* step in which adsorbed CHCHCHC(CH)CHC and adsorbed O react to give adsorbed CCHCHC(CH)CHC and adsorbed OH on Ru(0001): harmonic transition-state theory on rev-vdW-DF2 (remark: this method missed its lab check on barriers) base-10 logarithm of the per-site forward rate constant in s⁻¹ at 200 °C and unit coverages -2.0, base-10 logarithm of the per-site forward rate constant in s⁻¹ at 300 °C and unit coverages 0.7, base-10 logarithm of the per-site forward rate constant in s⁻¹ at 400 °C and unit coverages 2.6, log10(k_rev/s⁻¹) at 300 °C, per site at unit coverages 3.7